Simulation summary

neutral hydrolysis of the Si–C bond of the SiC or SiCO model cluster Si(OH)3-CH2CH2SiH3 in water, 3 further explicit waters, in pure water, an alternative to the lowest path found, dissociative path | PBE0-D3(BJ)/SMD//B3LYP-D4 (remark: this method missed its lab check) | largest free energy barrier at 25 °C measured from the reactants or any preceding minimum 196.3 kJ/mol
TiO2:Mg (rutile, 1 Mg_Ti + 1 V_O in 8 f.u.), lowest-energy configuration found, (001) film under +2% biaxial strain, space group Cm, ideal rutile axes with a ≤ b, single domain at 0 K and constant strain | r2SCAN+rVV10 with PBEsol's Born charges and ε∞ (remark: this method missed its lab check; functionals disagree on whether it's polar; the cell is polar, so this may be a frozen ferroelectric's response; undoped rutile TiO2 comes out much too soft) | relative permittivity normal to the film between −1 and +1 MV/cm 109 | through-thickness polarization induced by a 1 MV/cm field (polarity with the weaker response) 8.18 μC/cm2 | electrostatic energy density stored at 1 MV/cm in the dielectrically stiffer direction along the film normal 3.82 J/cm³